{"formula": "amorphous In-Ga-Zn-O (In:Ga:Zn = 5:1:6)", "case": "O atom (neighbours Zn at 2.00 Å (which has 4 O), Zn at 2.03 Å (4 O), In at 2.18 Å (6 O), In at 2.40 Å (6 O)), defect-free quenched configuration #6, spectral broadening 1 eV, measured ZnO peak used as the energy calibration standard", "xc": "r²SCAN with a full core hole", "remark": "not checked against measurements; a learned potential made the glass", "cross section at the 1st of 3 maxima in the O K-edge NEXAFS spectrum [Mb]": 1.26, "peak absorption cross section at the oxygen K edge (2nd peak out of 3) [Mb]": 0.75, "oxygen K-edge X-ray absorption cross section at peak 3 of 3 [Mb]": 0.36}
{"formula": "amorphous InGaZnO4 (cooled at 270 K/ps)", "case": "O atom (neighbours Ga at 1.85 Å (which has 4 O), Ga at 2.01 Å (5 O), In at 2.08 Å (5 O)), defect-free, quenched sample 8, 1 eV broadening, energy scale calibrated to ZnO's measured peak", "xc": "r²SCAN with half a core hole", "remark": "not checked against measurements; a learned potential made the glass", "cross section at the 1st of 2 maxima in the O K-edge NEXAFS spectrum [Mb]": 1.27, "peak absorption cross section at the oxygen K edge (2nd peak out of 2) [Mb]": 0.56}
{"formula": "In-Zn-O in the amorphous phase (In:Zn at. ratio 1:1)", "case": "O atom (neighbours Zn at 1.93 Å (which has 4 O), Zn at 1.95 Å (4 O), Zn at 1.98 Å (4 O), In at 2.29 Å (6 O)), defect-free quenched configuration #5, spectral broadening 1 eV, measured ZnO peak used as the energy calibration standard", "xc": "LAK with a full core hole on r²SCAN geometries", "remark": "not checked against measurements; a learned potential made the glass", "cross section at the 1st of 4 maxima in the O K-edge NEXAFS spectrum [Mb]": 0.82, "peak absorption cross section at the oxygen K edge (2nd peak out of 4) [Mb]": 1.00, "oxygen K-edge X-ray absorption cross section at peak 3 of 4 [Mb]": 0.59, "peak absorption cross section σ_peak at the oxygen K edge (4th peak out of 4) [Mb]": 0.44}
{"formula": "amorphous In-Ga-Zn oxide (In:Ga:Zn = 1:4:1)", "case": "O atom (neighbours Ga at 1.89 Å (which has 4 O), Ga at 1.96 Å (4 O), Ga at 1.98 Å (4 O), Zn at 2.19 Å (4 O); 3.83 Å from the defect) at an O vacancy (charge +2; the missing O was bonded to 3 Ga; nearest metals Ga at 2.4 Å, Ga at 2.8 Å, Ga at 2.9 Å, Ga at 3.2 Å and Ga at 3.3 Å), 1 eV broadening, energy scale calibrated to ZnO's measured peak", "xc": "r²SCAN with half a core hole", "remark": "not checked against measurements; a learned potential made the glass; includes a lasting rearrangement of the glass", "cross section at the 1st of 3 maxima in the O K-edge NEXAFS spectrum [Mb]": 1.56, "peak absorption cross section at the oxygen K edge (2nd peak out of 3) [Mb]": 1.28, "oxygen K-edge X-ray absorption cross section at peak 3 of 3 [Mb]": 0.36}
{"formula": "In-Ga-O in the amorphous phase (In:Ga at. ratio 1:2)", "case": "O atom (neighbours In at 2.11 Å (which has 5 O), Ga at 2.14 Å (5 O), In at 2.18 Å (6 O), In at 2.19 Å (5 O)), defect-free quenched configuration #5, spectral broadening 1 eV, measured ZnO peak used as the energy calibration standard", "xc": "r²SCAN with half a core hole", "remark": "not checked against measurements; a learned potential made the glass", "cross section at the 1st of 4 maxima in the O K-edge NEXAFS spectrum [Mb]": 1.24, "peak absorption cross section at the oxygen K edge (2nd peak out of 4) [Mb]": 0.87, "oxygen K-edge X-ray absorption cross section at peak 3 of 4 [Mb]": 1.14, "peak absorption cross section σ_peak at the oxygen K edge (4th peak out of 4) [Mb]": 0.42}
{"formula": "In-Ga-O in the amorphous phase (In:Ga at. ratio 1:5)", "case": "O atom (neighbours Ga at 1.82 Å (which has 5 O), In at 2.07 Å (5 O), In at 2.08 Å (6 O)), defect-free quenched configuration #5, spectral broadening 1 eV, measured ZnO peak used as the energy calibration standard", "xc": "r²SCAN with a full core hole", "remark": "not checked against measurements; a learned potential made the glass", "cross section at the 1st of 3 maxima in the O K-edge NEXAFS spectrum [Mb]": 1.05, "peak absorption cross section at the oxygen K edge (2nd peak out of 3) [Mb]": 0.83, "oxygen K-edge X-ray absorption cross section at peak 3 of 3 [Mb]": 0.77}
{"formula": "amorphous In-Ga-Zn-O (In:Ga:Zn = 3:1:2)", "case": "O atom (neighbours Zn at 1.97 Å (which has 4 O), In at 2.10 Å (6 O), In at 2.19 Å (4 O), In at 2.42 Å (7 O); 3.58 Å from the defect) at an O vacancy (charge 0; the missing O was bonded to 3 In and 1 Ga; nearest metals In at 1.9 Å, In at 2.1 Å, In at 2.3 Å, Ga at 2.9 Å and Zn at 3.3 Å), convolved with a 1 eV broadening function, energies calibrated on the observed peak of ZnO", "xc": "LAK with a full core hole on r²SCAN geometries", "remark": "not checked against measurements; a learned potential made the glass", "cross section at the 1st of 4 maxima in the O K-edge NEXAFS spectrum [Mb]": 0.95, "peak absorption cross section at the oxygen K edge (2nd peak out of 4) [Mb]": 0.81, "oxygen K-edge X-ray absorption cross section at peak 3 of 4 [Mb]": 0.57, "peak absorption cross section σ_peak at the oxygen K edge (4th peak out of 4) [Mb]": 0.37}
{"formula": "In-Zn-O in the amorphous phase (In:Zn at. ratio 2:1)", "case": "O atom (neighbours Zn at 1.95 Å (which has 4 O), In at 2.10 Å (5 O), In at 2.16 Å (6 O), In at 2.28 Å (6 O)), defect-free quenched configuration #3, spectral broadening 1 eV, measured ZnO peak used as the energy calibration standard", "xc": "LAK with a full core hole on r²SCAN geometries", "remark": "not checked against measurements; a learned potential made the glass", "cross section at the 1st of 3 maxima in the O K-edge NEXAFS spectrum [Mb]": 0.84, "peak absorption cross section at the oxygen K edge (2nd peak out of 3) [Mb]": 0.95, "oxygen K-edge X-ray absorption cross section at peak 3 of 3 [Mb]": 0.34}
{"formula": "amorphous In-Ga-Zn-O (In:Ga:Zn = 2:3:1)", "case": "O atom (neighbours Ga at 1.84 Å (which has 4 O), Ga at 1.86 Å (5 O), Zn at 1.92 Å (5 O)), defect-free quenched configuration #2, spectral broadening 1 eV, measured ZnO peak used as the energy calibration standard", "xc": "r²SCAN with half a core hole", "remark": "not checked against measurements; a learned potential made the glass", "cross section at the 1st of 2 maxima in the O K-edge NEXAFS spectrum [Mb]": 0.91, "peak absorption cross section at the oxygen K edge (2nd peak out of 2) [Mb]": 1.31}
{"formula": "amorphous In-Ga-Zn oxide (In:Ga:Zn = 1:1:2)", "case": "O atom (neighbours Ga at 1.86 Å (which has 4 O), Zn at 1.97 Å (4 O), Zn at 2.10 Å (4 O), In at 2.39 Å (6 O)), defect-free, quenched sample 7, 1 eV broadening, energy scale calibrated to ZnO's measured peak", "xc": "LAK with a full core hole on r²SCAN geometries", "remark": "not checked against measurements; a learned potential made the glass", "cross section at the 1st of 2 maxima in the O K-edge NEXAFS spectrum [Mb]": 1.51, "peak absorption cross section at the oxygen K edge (2nd peak out of 2) [Mb]": 0.44}
{"formula": "amorphous In-Ga-Zn-O (In:Ga:Zn = 2:1:1)", "case": "O atom (neighbours Ga at 1.83 Å (which has 4 O), Zn at 1.94 Å (4 O), In at 2.11 Å (5 O); 3.02 Å from the defect) at an O vacancy (charge +2; the missing O was bonded to 1 In, 2 Ga and 1 Zn; nearest metals Ga at 2.1 Å, Ga at 2.3 Å, In at 2.7 Å, Ga at 3.0 Å and Zn at 3.0 Å), convolved with a 1 eV broadening function, energies calibrated on the observed peak of ZnO", "xc": "r²SCAN with a full core hole", "remark": "not checked against measurements; a learned potential made the glass; includes a lasting rearrangement of the glass", "cross section at the 1st of 3 maxima in the O K-edge NEXAFS spectrum [Mb]": 0.93, "peak absorption cross section at the oxygen K edge (2nd peak out of 3) [Mb]": 0.88, "oxygen K-edge X-ray absorption cross section at peak 3 of 3 [Mb]": 0.39}
{"formula": "Ga-Zn-O in the amorphous phase (Ga:Zn at. ratio 1:1)", "case": "O atom (neighbours Ga at 1.85 Å (which has 4 O), Ga at 1.94 Å (5 O), Ga at 2.01 Å (5 O)), defect-free quenched configuration #2, spectral broadening 1 eV, measured ZnO peak used as the energy calibration standard", "xc": "r²SCAN with half a core hole", "remark": "not checked against measurements; a learned potential made the glass", "cross section at the 1st of 3 maxima in the O K-edge NEXAFS spectrum [Mb]": 1.09, "peak absorption cross section at the oxygen K edge (2nd peak out of 3) [Mb]": 0.99, "oxygen K-edge X-ray absorption cross section at peak 3 of 3 [Mb]": 0.84}